Simulation summary

Crystal; System; Functional; Remark; Result
unmodified molybdenum (110); ordered monolayer of the thiol C4H10S (R-SH → RS* + ½ H2, R = butyl), 4.09 molecules per nm², 2 per cell; r²SCAN+rVV10 on rev-vdW-DF2 geometries; not checked against measurements; "ΔE_rxn per molecule (vs uncoated surface + gas, negative if favourable) -2.93 eV; bare-surface work function Φ0 4.77 eV"
bare Ru(0001) slab; "reaction CoCp(CO)2 → Co(C5H5)(CO)* + CO* (CoCp(CO)2 = dicarbonyl(cyclopentadienyl)cobalt) at a full inhibitor layer of (dimethylamino)trimethylsilane (bound by SiMe3(NMe2) → SiC5H14N* + ½ H2; 1.9 per nm²), less one molecule per cell,, 1.57 nm² cell"; optB88-vdW//r²SCAN+rVV10; "not checked against measurements; its electronic state is in doubt"; ΔEr for forming the adsorbed products from the non-interacting reactants -3.21 eV